Computed values

DFT-PBE gives a sheet of NbVS₂Se₂ an average DOS within approximately ±0.4 eV of the Fermi level of 0.570 states/eV per atom, a spin polarization P close to the Fermi level of 25.64 % and a maximum site-projected spin moment of 1.112 μB.

DFT (LDA) gives a (11-20)-oriented surface of beta-Nb₂N (slab thickness = 7.8 Å) a vacuum work function of 3.81 eV.

MACE-MPA-0 (machine-learned potential) predicts that a (010)-oriented surface of RuMnO₄ (space group No. 65) (slab thickness = 6.4 Å) has a γ_surf of 0.32 J m⁻².

DFT-r2SCAN predicts that a neutral vacant nitrogen site (site 2 of 2) in MoN (space group No. 159) (cell size N_atoms = 48) has an average DOS within approximately ±0.4 eV of the Fermi level of 0.369 states/eV per atom.